Fe2Ni3Cu (P4/mmm), (101) surface, 12.1 Å film by EAM (force field) => surface energy 1.80 J/m²